Q: What does HSE06 at r2SCAN's lattice give for the C_Al-N_O associate in alpha-Al2O3 (R-3c) (charge 0, C1 symmetry, local vibrational mode: the 3rd highest of 3) (remark: its lab check passed, but had no case like this)?
A: The harmonic frequency ω is 1022 cm-1.

Q: What does r2SCAN on HSE06 geometries give for the Ni_Hf defect in monoclinic HfO2 (P2_1/c) (charge +1, spin 1/2, about C1 symmetry, nucleus: O with 3 Hf at 2.04 to 2.17 Å, 2.79 Å from the atom with the most spin) (remark: a lower, rearranged state exists; the ground state is unsure)?
A: The ¹⁷O NQCC is 1.08 MHz and the Voronoi spin population of the atom is 0.046 electrons.